First-principles data

| formula | symmetry | system | functional | remark | result | expt. |
|---|---|---|---|---|---|---|
| RuGe2 | C2/m | pressure: 20 GPa | HSE06 | without LO-TO splitting | maximum zone-center phonon frequency (no LO-TO splitting) 403 1/cm | - |
| CaRuAl2 | P4/mmm | - | PBEsol | - | bulk modulus K 92 GPa | - |
| CsRbKIrBr6 | F-43m | - | AM05 | - | formation energy from the elements -1.18 eV atom⁻¹ | - |
| GaAl3N3As | Cm | pressure: 4 GPa | SevenNet-0 (machine-learned potential) | - | cell volume per atom 13.3 A^3/atom | - |
| Ca2H2O2ClBr | P3m1 | - | PBEsol | - | cell volume per atom 16.1 A^3/atom | - |
| B19 TiPd | Pmma | +3.38% shear, axes [001] and [100] | PBEsol | - | wavenumber of the lowest-lying optical phonon at the Brillouin zone centre (negative if imaginary) 78.53 1/cm | - |
| In2GeTe | I-42d | biaxial ε∥ = +0.8%, (001) plane | PET-MAD-S 1.6 (machine-learned potential) | - | wavenumber of the lowest-lying optical phonon at the Brillouin zone centre (negative if imaginary) 39.97 1/cm | - |
| Ba2SrZn2 | P-3m1 | - | r2SCAN | - | ρph(300 K) in the ab plane 122.5 μΩ cm; phonon resistivity ρph parallel to c at T = 300 K 74.22 μΩ cm; λe-ph 0.753; electron mean free path λ (300 K) 2.385 nm | - |
| TaPd6In | P4/mmm | - | PBEsol | - | bulk modulus K 199 GPa | - |
| Pd2Si | I4/mmm | - | PET-OMAD-S (machine-learned potential) | - | isotropic shear modulus μ (Hill approximation) 42.98 GPa; Young's modulus (Voigt–Reuss–Hill average) 119.1 GPa; VRH Poisson's ratio 0.386; polycrystalline longitudinal sound velocity 4.887 km s⁻¹; speed of sound (shear waves, polycrystal) 2.106 km s⁻¹; Debye temperature from elastic constants 295.6 K | Pd2Si (P-62m): Debye temperature 337 K (calorimetric, low-temperature specific heat) |
| Cu2GaAlO4 | P-3m1 | - | LDA+U | - | effective mass of electrons 0.49 m₀ | - |
| MnIr7 | Fm-3m | - | SevenNet-0 (machine-learned potential) | not the ground state | isotropic shear modulus μ (Hill approximation) 69.25 GPa; Young's modulus (Voigt–Reuss–Hill average) 194.1 GPa; stiffness matrix element C11 387.9 GPa; stiffness matrix element C12 297.4 GPa; stiffness matrix element C44 92.06 GPa; VRH Poisson's ratio 0.401 | - |
| TaTiGe2Si2 | C2 | using the ZrTiGe2Si2 cell parameters | PBEsol+DMFT | - | max. long-lived d moment (PM state) 0.072 μB; largest instantaneous d-electron local moment 1.625 μB; m*/m_band 1.051 | - |
| CrAu5 | Cmmm | biaxial ε∥ = -1.5%, (001) plane | MACE-MPA-0 (machine-learned potential) | - | highest zone-center phonon frequency of the computed cell 175.1 1/cm; E_strain 2.629 meV per atom; average in-plane stress (σxx + σyy)/2 (tensile > 0) -1.645 GPa | - |
| Cd2SnPbGe2P2As2 | P1 | - | PBEsol | - | wavenumber of the lowest-lying optical phonon at the Brillouin zone centre (negative if imaginary) 30.60 1/cm | - |
| Cs2SnClBr5 | I4mm | - | HSE06 | - | crystallographic density Dx 4.000 g/cm³; mean NN distance 2.870 Å; a-axis lattice constant 7.826 Å; lattice constant c 11.11 Å; ⟨d⟩ from the Sn site to its 6 NNs 2.591 Å | - |
| Zr3Li3Cu2 | P-62m | - | HSEsol | - | cell volume per atom 18.2 A^3/atom | - |
| AuSb | I4/mmm | - | vdW-DF3-opt2 | - | formation energy from the elements -0.01 eV atom⁻¹ | - |
| TlMgAlCl6 | P312 | - | r2SCAN+SOC | - | formation energy from the elements -1.76 eV atom⁻¹ | - |
| Hf2Pt2Se7Te | P3m1 | pressure: 2 GPa | r2SCAN+rVV10 | without LO-TO splitting | maximum zone-center phonon frequency (no LO-TO splitting) 232 1/cm | - |
| MgCd2ZnSe4 | P3m1 | - | OFR2 | - | effective mass of electrons 0.11 m₀ | - |
| CaAg2In | Fm-3m | - | r2SCAN+SOC | - | electronic density of states near the Fermi level (within about 0.2 eV) 0.411 states/eV per atom; mean carrier speed at the Fermi energy 8.181 10⁵ m/s | - |
| TaRhNi | P63/mmc | - | SCAN+rVV10 | - | cell volume per atom 13.5 A^3/atom | - |
| Cr3Si-type Mo3Si | - | using the Ti3Si cell parameters | HSE06 | without LO-TO splitting | maximum zone-center phonon frequency (no LO-TO splitting) 298 1/cm | - |
| ZnZr2N | R3m | - | PET-OMat-S (machine-learned potential) | without LO-TO splitting | maximum zone-center phonon frequency (no LO-TO splitting) 513 1/cm | - |
| SrPt2B2N | I4/mmm | pressure: 5 GPa | mBEEF | - | theoretical band gap Eg 0.00 eV | - |
| LaScCu2O2Te2 | P4mm | using the LaYCu2O2Te2 cell parameters | vdW-DF-cx | - | theoretical Eg (direct) 0.690 eV | - |
| InAl4As2Sb3 | Cm | +1% uniaxial strain along [010] | HSE06 | - | wavenumber of the lowest-lying optical phonon at the Brillouin zone centre (negative if imaginary) 47.34 1/cm | - |
| CrFe2Pd2 | I4/mmm | - | optB88-vdW | doubtful | cell volume per atom 13.0 A^3/atom | - |
| ZnGeO3 | Amm2 | +2.4% uniaxial strain along [010] | PBEsol | - | wavenumber of the lowest-lying optical phonon at the Brillouin zone centre (negative if imaginary) 75.16 1/cm; average ε∞ 3.463; zero-frequency electronic refractive index (directional average) 1.861 | - |
| ZrIrCoAl | F-43m | - | r2SCAN | - | a-axis lattice constant 6.228 Å; crystallographic density Dx 10.15 g/cm³; mean NN distance 2.697 Å | - |
| ScPtCu | I4mm | - | TM | - | electronic density of states near the Fermi level (within about 0.2 eV) 0.546 states/eV per atom; mean carrier speed at the Fermi energy 4.263 10⁵ m/s | - |